Calculated properties

Task: estimate the r2SCAN+rVV10 result for a shorted ferroelectric capacitor with P4mm BaTiO3(001) meeting the terminal Rh plane of RhAl(001) at both interfaces (16 cation planes thick, ending in TiO2 below and BaO above, CsCl-type RhAl strained to fit the film, abrupt single-domain model, polarized toward the top interface, reached by spontaneous reversal from the opposite polarity, planes counted from the interface that the polarization points away from) (remark: not checked against measurements; the electrode is strained by up to 5.7%).
Answer: out-of-plane polar offset Δz(cation–anion) at cation plane 13 0.14 Å, out-of-plane polar offset Δz(cation–anion) at cation plane 14 0.14 Å, out-of-plane polar offset Δz(cation–anion) at cation plane 15 0.14 Å and out-of-plane polar offset Δz(cation–anion) at cation plane 16 0.14 Å

Task: estimate the r2SCAN+rVV10 result for a (001)-oriented SrRuO3/P4mm-PbTiO3/SrRuO3 heterostructure with SrO-terminated electrodes under short-circuit boundary conditions (17 cation planes thick, ending in TiO2, cubic perovskite SrRuO3 strained to fit the film, abrupt single-domain model, with Hf in place of all the outermost cations at its top interface, polarized away from the top interface, planes counted from the interface that the polarization points away from) (remark: not checked against measurements).
Answer: out-of-plane polar offset Δz(cation–anion) at cation plane 13 0.24 Å, out-of-plane polar offset Δz(cation–anion) at cation plane 14 0.29 Å, out-of-plane polar offset Δz(cation–anion) at cation plane 15 0.22 Å, out-of-plane polar offset Δz(cation–anion) at cation plane 16 0.27 Å and out-of-plane polar offset Δz(cation–anion) at cation plane 17 0.18 Å

Q: What does r2SCAN+rVV10 give for a tetragonal P4mm PbTiO3(001) ferroelectric capacitor with Al(001) electrodes under short-circuit boundary conditions (17 cation planes thick, ending in TiO2, fcc Al strained to fit the film, abrupt single-domain model, planes counted from the interface that the polarization points away from) (remark: not checked against measurements)?
A: The out-of-plane polar offset Δz(cation–anion) at cation plane 13 is 0.29 Å, the out-of-plane polar offset Δz(cation–anion) at cation plane 14 is 0.35 Å, the out-of-plane polar offset Δz(cation–anion) at cation plane 15 is 0.23 Å, the out-of-plane polar offset Δz(cation–anion) at cation plane 16 is 0.29 Å and the out-of-plane polar offset Δz(cation–anion) at cation plane 17 is 0.07 Å.

Q: What does r2SCAN+rVV10 give for a tetragonal P4mm PbTiO3(001) ferroelectric capacitor with Pt(001) electrodes under short-circuit boundary conditions (17 cation planes thick, ending in PbO, at -2% biaxial strain, fcc Pt strained to fit the film, abrupt single-domain model, planes counted from the interface that the polarization points away from) (remark: not checked against measurements)?
A: The out-of-plane polar offset Δz(cation–anion) at cation plane 13 is 0.59 Å, the out-of-plane polar offset Δz(cation–anion) at cation plane 14 is 0.43 Å, the out-of-plane polar offset Δz(cation–anion) at cation plane 15 is 0.60 Å, the out-of-plane polar offset Δz(cation–anion) at cation plane 16 is 0.44 Å and the out-of-plane polar offset Δz(cation–anion) at cation plane 17 is 0.61 Å.

Task: estimate the r2SCAN+rVV10 result for a short-circuited TiN(001)/PbTiO3(001)/TiN(001) heterostructure with PbTiO3 in the tetragonal P4mm phase (17 cation planes thick, ending in TiO2, rock-salt TiN strained to fit the film, abrupt single-domain model, planes counted from the interface that the polarization points away from) (remark: not checked against measurements; the electrode is strained by up to 8.1%).
Answer: out-of-plane polar offset Δz(cation–anion) at cation plane 13 0.24 Å, out-of-plane polar offset Δz(cation–anion) at cation plane 14 0.27 Å, out-of-plane polar offset Δz(cation–anion) at cation plane 15 0.18 Å, out-of-plane polar offset Δz(cation–anion) at cation plane 16 0.18 Å and out-of-plane polar offset Δz(cation–anion) at cation plane 17 0.07 Å

Task: estimate the r2SCAN+rVV10 result for a tetragonal P4mm BaTiO3(001) ferroelectric capacitor with Ag(001) electrodes under short-circuit boundary conditions (17 cation planes thick, ending in BaO, fcc Ag strained to fit the film, abrupt single-domain model, planes counted from the interface that the polarization points away from) (remark: not checked against measurements).
Answer: out-of-plane polar offset Δz(cation–anion) at cation plane 13 0.07 Å, out-of-plane polar offset Δz(cation–anion) at cation plane 14 0.09 Å, out-of-plane polar offset Δz(cation–anion) at cation plane 15 0.07 Å, out-of-plane polar offset Δz(cation–anion) at cation plane 16 0.09 Å and out-of-plane polar offset Δz(cation–anion) at cation plane 17 0.08 Å

Q: What does r2SCAN+rVV10 give for a shorted capacitor of tetragonal (P4mm) KNbO3 (001) between Ag(001) electrodes (16 cation planes thick, ending in NbO2 below and KO above, fcc Ag strained to fit the film, abrupt single-domain model, polarized toward the top interface, reached by spontaneous reversal from the opposite polarity, planes counted from the interface that the polarization points away from) (remark: not checked against measurements)?
A: The out-of-plane polar offset Δz(cation–anion) at cation plane 13 is 0.20 Å, the out-of-plane polar offset Δz(cation–anion) at cation plane 14 is 0.15 Å, the out-of-plane polar offset Δz(cation–anion) at cation plane 15 is 0.20 Å and the out-of-plane polar offset Δz(cation–anion) at cation plane 16 is 0.03 Å.